When the splitting of surface-bound MoOI into surface-bound MoO and one iodine adatom on the molybdenum/silicon-terminated (110) face of tetragonal MoSi<sub>2</sub> is calculated with harmonic transition-state theory on optB88-vdW//rev-vdW-DF2 (remark: the same calculation in rev-vdW-DF2 missed its lab check on barriers; the saddle has no imaginary mode on a rigid slab), the log₁₀ of the forward rate constant k<sub>f</sub> (s⁻¹) at 200 °C is -3.3, the log₁₀ of the forward rate constant k<sub>f</sub> (s⁻¹) at 300 °C is -0.6, the log₁₀ of the forward rate constant k<sub>f</sub> (s⁻¹) at 400 °C is 1.4 and the base-10 logarithm of the per-site reverse rate constant in s⁻¹ at 300 °C and unit coverages is 9.2.
When the reaction SiH3SiH2SiH2* → SiH2SiH2* + SiH3* on Si-terminated TaSi2(10-12) is calculated with harmonic transition-state theory on r2SCAN+rVV10//rev-vdW-DF2 (remark: the same calculation in rev-vdW-DF2 missed its lab check on barriers), the log₁₀ of the forward rate constant k<sub>f</sub> (s⁻¹) at 200 °C is 9.9, the log₁₀ of the forward rate constant k<sub>f</sub> (s⁻¹) at 300 °C is 10.4 and the log₁₀ of the forward rate constant k<sub>f</sub> (s⁻¹) at 400 °C is 10.8.